Calculated properties

rev-vdW-DF2//r²SCAN+rVV10 run on α-cristobalite SiO2(101) with 4.9 single silanols per nm², reaction O-As(NMe2)2* + H2O → O-As(NMe2)(OH)* + HNMe2 (co-reactant's ligand exchange; following O-H* + As(NMe2)3 → O-As(NMe2)2* + HNMe2; the grafted As is bonded to one O of the surface), 1.63 nm² cell (remark: not checked against measurements; includes a rearrangement after desorption) finished: gaseous product desorption energy = -0.09 eV